DFT results

* Sc2GaAlO6 (space group Cm, No. 8): MACE-MPA-0 (machine-learned potential) lowest zone-center optical phonon frequency (negative if imaginary) 105.2 cm⁻¹
* Ti3Nb3Al2C4 (space group P-3m1): SevenNet-l3i5 (machine-learned potential) lowest zone-center optical phonon frequency (negative if imaginary) 50.46 cm⁻¹
* Ge5Si3 (space group P3m1, No. 156), under uniaxial strain of -0.8% in the [11-20] direction: GGA-PBEsol lowest zone-center optical phonon frequency (negative if imaginary) 51.69 cm⁻¹
* HfZrC2 (space group R-3m, No. 166): GGA-PBEsol lowest zone-center optical phonon frequency (negative if imaginary) 165.4 cm⁻¹
* VTiCN (space group P4/mmm, No. 123): GFN1-xTB (tight binding) lowest zone-center optical phonon frequency (negative if imaginary) 234.6 cm⁻¹
* ZrN (zirconium mononitride) (space group P6_3/mmc, No. 194), under uniaxial strain of -0.5% in the [0001] direction: SevenNet-0 (machine-learned potential) lowest zone-center optical phonon frequency (negative if imaginary) 83.81 cm⁻¹
* YInN2 (space group Cm): PET-OMat-S (machine-learned potential) lowest zone-center optical phonon frequency (negative if imaginary) 92.61 cm⁻¹
* SnSSe (space group P63mc), -0.8% biaxial strain in the (0001) plane: PBE+D3(BJ) lowest zone-center optical phonon frequency (negative if imaginary) 27.49 cm⁻¹